First-principles data

monoclinic Co8 K14 O23 [C2/m] by r2SCAN+U => bulk modulus 40 GPa
Sc3RuIn2 [P-3m1], no spin by r2SCAN => bulk modulus 99 GPa